Calculated properties

hexagonal TeZn (space group P6_422), substitutional Mo impurity at the Zn site, 1 in every 12 substituted by hybrid DFT (HSE06) (remark: doubtful: it includes the strain energy of another functional's geometry) → ΔE_sub 2.4 eV
Zr3IrRhAuZn3 (space group P3), Li substituting for Zn, 1 in 9 by DFT (LDA) → D(E) averaged from about 0.4 eV below to about 0.4 eV above EF 0.615 states/eV per atom